[DFT-r2SCAN] MoLaN3 (P21/m, no. 11): energy spacing of the two uppermost valence bands = 0.29 eV
[DFT-r2SCAN] Ga3Cu2Mg2 (C2/m, no. 12): interband contribution to ε2 at 3 eV = 16, interband contribution to ε2 at 5 eV = 4.4
[r2SCAN+U] Pu3TlK2O12 (R-3m, no. 166): minimum plutonium–oxygen bond distance d_min = 1.79 Å, minimum potassium–oxygen bond distance d_min = 2.79 Å, minimum thallium–oxygen bond distance d_min = 3.01 Å
[DFT-HSE06] alpha-cadmium chromate: computed bandgap energy = 3.5 eV
[DFT-r2SCAN] In5Ru6Ta (Cmmm, no. 65): interband contribution to ε2 at 3 eV = 19, interband contribution to ε2 at 5 eV = 8.3
[DFT-r2SCAN] Ga2Mg2Ca2Sr (R-3m, no. 166): absorption cross section per unit volume of a small sphere in water from 400 to 700 nm = 20 μm²/μm³, absorption cross section per unit volume of a small sphere in water from 700 to 1350 nm = 3.8 μm²/μm³
[DFT-r2SCAN] Ru2TaHf (Fm-3m, no. 225): bare conduction-electron plasma energy Ep = 5.15 eV, position of the lowest plasmon resonance = 15.83 eV, solar absorptance αs (opaque) = 45 %, luminous transmittance T_lum for a 10 nm thin film = 21 %, average interband ε₂ between 800 and 2500 nm = 25
[DFT-r2SCAN] YVSbO6 (Cc), 121Sb Mössbauer spectrum: Sb isomer shift relative to InSb = 7.81 mm/s, eQV_zz(Sb) = 3.04 mm/s, Vzz(Sb) = -6.93 ×10²¹ V/m², electric field gradient asymmetry η at the antimony nucleus = 0.64
[DFT-r2SCAN] Ga2Y (Imma, no. 74): absorption cross section per unit volume of a small sphere in water from 400 to 700 nm = 11 μm²/μm³, absorption cross section per unit volume of a small sphere in water from 700 to 1350 nm = 5.9 μm²/μm³
[DFT-r2SCAN] SnInRu2 (P4/mmm, no. 123): minimum ruthenium–tin bond distance d_min = 2.74 Å, minimum ruthenium–indium bond distance d_min = 2.80 Å
[DFT-r2SCAN] Pt8La3Sb (R3m, no. 160): R at λ = 450 nm = 53 %, R at λ = 550 nm = 53 %, R at λ = 633 nm = 52 %, R at λ = 650 nm = 52 %
[DFT-r2SCAN] NiMo12Si3 (Pmmm, no. 47): 11 component of the elastic stiffness tensor in Voigt notation = 504 GPa, 12 component of the elastic stiffness tensor in Voigt notation = 146 GPa, 13 component of the elastic stiffness tensor in Voigt notation = 148 GPa, 22 component of the elastic stiffness tensor in Voigt notation = 506 GPa, 23 component of the elastic stiffness tensor in Voigt notation = 145 GPa, 33 component of the elastic stiffness tensor in Voigt notation = 502 GPa
[DFT-r2SCAN] MnAgOSe (P4/nmm, no. 129): reflectance dip wavelength = 630 nm, R_min at the reflectivity dip = 9 %
[DFT-r2SCAN] LaSnGe2 (P4/mmm): width of the hyperbolic region = 0.00 eV, average interband ε₂ between 800 and 2500 nm = 52
[r2SCAN+rVV10] C22H12N6NiS4 (P-1): 24 component of the elastic stiffness tensor in Voigt notation = 5.9 GPa, 25 component of the elastic stiffness tensor in Voigt notation = -4.1 GPa, 26 component of the elastic stiffness tensor in Voigt notation = -5.8 GPa, 34 component of the elastic stiffness tensor in Voigt notation = 5.8 GPa, 35 component of the elastic stiffness tensor in Voigt notation = 6.5 GPa, 36 component of the elastic stiffness tensor in Voigt notation = 1.3 GPa
[DFT-r2SCAN] AlSr2O3Cl (P4/nmm, no. 129): bandgap (r2SCAN, SOC not included) = 4.34 eV